Hf2ZrNbS8 (space group No. 6), neutral Vac_S (site 1 of 8), 24 atoms per supercell / r²SCAN+D3(BJ) / mean radial shift ⟨Δr⟩ of the defect's first neighbours (negative if inward): 0.314 angstrom / greatest distance moved by any host atom: 0.352 angstrom
MgPtPdGe (space group No. 216), neutral Vac_Pt, 32 atoms per supercell / r2SCAN meta-GGA / mean radial shift ⟨Δr⟩ of the defect's first neighbours (negative if inward): -0.073 angstrom / greatest distance moved by any host atom: 0.200 angstrom
Y2Ir3CoGa4 (space group No. 115), neutral Vac_Ga (site 3 of 3), 30 atoms per supercell / r2SCAN meta-GGA / mean radial shift ⟨Δr⟩ of the defect's first neighbours (negative if inward): -0.467 angstrom / greatest distance moved by any host atom: 0.730 angstrom
La2FeAlO6 (space group No. 87), neutral Vac_La, 40 atoms per supercell / DFT (PBEsol) (remark: not the ground state) / mean radial shift ⟨Δr⟩ of the defect's first neighbours (negative if inward): 0.189 angstrom / greatest distance moved by any host atom: 0.273 angstrom
RuIr2NiAl4 (space group No. 99), neutral Ru_Ir (14-fold site), 32 atoms per supercell / r2SCAN meta-GGA / mean radial shift ⟨Δr⟩ of the defect's first neighbours (negative if inward): -0.017 angstrom / greatest distance moved by any host atom: 0.042 angstrom
Hf4AuZn3 (space group No. 25), neutral Hf_Zn (site 1 of 3), 32 atoms per supercell / r2SCAN meta-GGA / mean radial shift ⟨Δr⟩ of the defect's first neighbours (negative if inward): 0.056 angstrom / greatest distance moved by any host atom: 0.140 angstrom
Au4Ga3Sn3 (space group P3m1), neutral Ga-on-Au antisite (site 2 of 4), 40-atom cell / r2SCAN meta-GGA / mean radial shift ⟨Δr⟩ of the defect's first neighbours (negative if inward): 0.009 angstrom / greatest distance moved by any host atom: 0.196 angstrom
Ge5Si9C2 (space group No. 6), neutral Vac_C (next to 4 Si), 32 atoms per supercell / r2SCAN meta-GGA / mean radial shift ⟨Δr⟩ of the defect's first neighbours (negative if inward): -0.039 angstrom / greatest distance moved by any host atom: 0.463 angstrom
SrPd2Al (space group No. 194), neutral Vac_Al, 32 atoms per supercell / r2SCAN meta-GGA / mean radial shift ⟨Δr⟩ of the defect's first neighbours (negative if inward): -0.034 angstrom / greatest distance moved by any host atom: 0.051 angstrom
Ba2AgB2O6 (space group C2/m), neutral O vacancy (site 1 of 2), 66-atom cell / r2SCAN meta-GGA / mean radial shift ⟨Δr⟩ of the defect's first neighbours (negative if inward): 0.369 angstrom / greatest distance moved by any host atom: 0.508 angstrom
In2Al4P5As (space group No. 156), neutral As_P (site 4 of 5), 48 atoms per supercell / r2SCAN meta-GGA / mean radial shift ⟨Δr⟩ of the defect's first neighbours (negative if inward): 0.052 angstrom / greatest distance moved by any host atom: 0.066 angstrom
Hf3Se4Te2 (space group No. 156), neutral Vac_Se (site 1 of 4), 36 atoms per supercell / r²SCAN+D3(BJ) / mean radial shift ⟨Δr⟩ of the defect's first neighbours (negative if inward): 0.014 angstrom / greatest distance moved by any host atom: 0.030 angstrom
SiSn (space group No. 156), neutral Vac_Sn (site 3 of 4), 32 atoms per supercell / r2SCAN meta-GGA / mean radial shift ⟨Δr⟩ of the defect's first neighbours (negative if inward): -0.808 angstrom / greatest distance moved by any host atom: 2.724 angstrom
RhPtGe (space group No. 216), neutral Rh_Ge, 24 atoms per supercell / r2SCAN meta-GGA / mean radial shift ⟨Δr⟩ of the defect's first neighbours (negative if inward): 0.049 angstrom / greatest distance moved by any host atom: 0.055 angstrom
Rh3Pt (space group I4/mmm), neutral Rh vacancy (site 1 of 2), 32-atom cell / r2SCAN meta-GGA / mean radial shift ⟨Δr⟩ of the defect's first neighbours (negative if inward): -0.023 angstrom / greatest distance moved by any host atom: 0.054 angstrom
Ca2Cu4GaSi3 (space group No. 115), neutral Vac_Si (4-fold site), 30 atoms per supercell / r2SCAN meta-GGA / mean radial shift ⟨Δr⟩ of the defect's first neighbours (negative if inward): 0.074 angstrom / greatest distance moved by any host atom: 0.114 angstrom
TiNb4TaC6 (space group P1), neutral Nb vacancy (site 4 of 4), 36-atom cell / r2SCAN meta-GGA / mean radial shift ⟨Δr⟩ of the defect's first neighbours (negative if inward): 0.043 angstrom / greatest distance moved by any host atom: 0.132 angstrom
Sc2Ga3Al3N8 (space group No. 6), neutral Vac_N (next to 1 Al and 3 Sc), 32 atoms per supercell / r2SCAN meta-GGA / mean radial shift ⟨Δr⟩ of the defect's first neighbours (negative if inward): -0.058 angstrom / greatest distance moved by any host atom: 0.087 angstrom
Ga4Se3S (space group Pmn21), neutral Se-on-S antisite, 32-atom cell / r²SCAN+D3(BJ) / mean radial shift ⟨Δr⟩ of the defect's first neighbours (negative if inward): 0.036 angstrom / greatest distance moved by any host atom: 0.039 angstrom
Fe2Ni7 (space group No. 189), neutral Vac_Fe, 27 atoms per supercell / DFT (PBEsol) / mean radial shift ⟨Δr⟩ of the defect's first neighbours (negative if inward): -0.117 angstrom / greatest distance moved by any host atom: 0.583 angstrom
Nb6FeRh (space group Pm-3), neutral Nb-on-Rh antisite, 32-atom cell / r2SCAN meta-GGA / mean radial shift ⟨Δr⟩ of the defect's first neighbours (negative if inward): 0.021 angstrom / greatest distance moved by any host atom: 0.023 angstrom
Zr5S8 (space group No. 12), neutral Vac_Zr (site 1 of 3), 26 atoms per supercell / r2SCAN meta-GGA / mean radial shift ⟨Δr⟩ of the defect's first neighbours (negative if inward): 0.036 angstrom / greatest distance moved by any host atom: 0.127 angstrom
Sr2NiGe (space group No. 160), neutral Ni_Ge, 28 atoms per supercell / r2SCAN meta-GGA / mean radial shift ⟨Δr⟩ of the defect's first neighbours (negative if inward): -0.020 angstrom / greatest distance moved by any host atom: 0.062 angstrom
Cs4Cu2SbBi (space group No. 38), neutral Sb_Bi, 32 atoms per supercell / r2SCAN meta-GGA / mean radial shift ⟨Δr⟩ of the defect's first neighbours (negative if inward): -0.077 angstrom / greatest distance moved by any host atom: 0.080 angstrom
Ga3Al3PAs5 (space group No. 25), neutral Ga_As (next to 4 Al), 24 atoms per supercell / DFT (PBEsol) / mean radial shift ⟨Δr⟩ of the defect's first neighbours (negative if inward): 0.033 angstrom / greatest distance moved by any host atom: 0.043 angstrom
BaSe3 (space group No. 7), neutral Vac_Se (site 2 of 3), 32 atoms per supercell / DFT (PBEsol) / mean radial shift ⟨Δr⟩ of the defect's first neighbours (negative if inward): -0.064 angstrom / greatest distance moved by any host atom: 0.727 angstrom
RuCu3Zn4 (space group No. 123), neutral Cu_Ru, 32 atoms per supercell / r2SCAN meta-GGA / mean radial shift ⟨Δr⟩ of the defect's first neighbours (negative if inward): -0.014 angstrom / greatest distance moved by any host atom: 0.048 angstrom
Na2BiInSe4 (space group No. 10), neutral Na_In, 32 atoms per supercell / r2SCAN meta-GGA / mean radial shift ⟨Δr⟩ of the defect's first neighbours (negative if inward): 0.188 angstrom / greatest distance moved by any host atom: 0.203 angstrom
Mg3CdSn2O8 (space group No. 44), neutral Cd_Mg (6-fold site), 28 atoms per supercell / HSE06 hybrid DFT / mean radial shift ⟨Δr⟩ of the defect's first neighbours (negative if inward): 0.140 angstrom / greatest distance moved by any host atom: 0.169 angstrom
Rh4Zn3Sb (space group No. 139), neutral Zn_Sb, 32 atoms per supercell / r2SCAN meta-GGA / mean radial shift ⟨Δr⟩ of the defect's first neighbours (negative if inward): -0.011 angstrom / greatest distance moved by any host atom: 0.089 angstrom
TaVSi (space group No. 189), neutral vanadium-on-Si antisite defect (6-fold site), 27 atoms per supercell / r2SCAN meta-GGA / mean radial shift ⟨Δr⟩ of the defect's first neighbours (negative if inward): -0.006 angstrom / greatest distance moved by any host atom: 0.084 angstrom
Y8CSe3S4 (space group No. 166), neutral Vac_Se, 32 atoms per supercell / r2SCAN meta-GGA / mean radial shift ⟨Δr⟩ of the defect's first neighbours (negative if inward): -0.056 angstrom / greatest distance moved by any host atom: 0.071 angstrom